r2SCAN meta-GGA run on GaAgO2 (#115), neutral vacancy on the Ga sublattice finished: change in total cell magnetization due to one vacancy = 3 μB